DFT results

1. α-Ti [P63/mmc], Si on Ti's site next to a vacancy of Ti, in the lowest form on its migration path: r2SCAN local moment of the impurity atom 0.0 Bohr magnetons, difference in total spin moment between the defective and perfect supercells, M(defect) − M(perfect) 0.9 Bohr magnetons